Simulation summary

formula  symmetry  system  theory  remark  result
NbSc3O  Pm-3m  Nb(Sc)× defect, pure-element reservoirs, 40-atom supercell  DFT-PBEsol  -  defect formation energy 0.26 eV
Al2GaIn4As7  P1  v(As)× defect (site 3 of 7), 28-atom supercell  DFT-PBEsol  -  mean outward shift of the defect site's first shell of neighbours -0.175 Å; largest shift of a host atom 1.035 Å
Ru2BaGe2  Fddd  v(Ge)× defect, 30-atom supercell  r2SCAN+SOC  -  density of states within about 0.4 eV of the Fermi level 0.442 states/eV per atom
UPS (1 0 0) surface  P4/nmm  5.6 Å thick layer  DFT-PBEsol  -  density of states within about 0.2 eV of the Fermi level 1.887 states/eV per atom; spin polarisation near the Fermi level 82.45 %; largest spin moment on one atom 1.767 μB
CoCrP2  P21/m  (001) surface, 5.8 Å film  HSE03  -  net moment 0.78 μB per atom
Ga2ZnCoSc4  R-3m  -  DFT-r2SCAN  -  density of states within about 0.4 eV of the Fermi level 0.449 states/eV per atom; spin polarisation near the Fermi level 1.22 %; largest spin moment on one atom 1.676 μB
Pd2CoGe8  P-1  -  DFT-HSE06  doubtful: it includes the strain energy of another functional's geometry  energy of formation -0.01 eV per atom
Bi2Se2Te  R3m  ultrathin sheet, 3-layer  r2SCAN+rVV10  doubtful  electron affinity 4.48 eV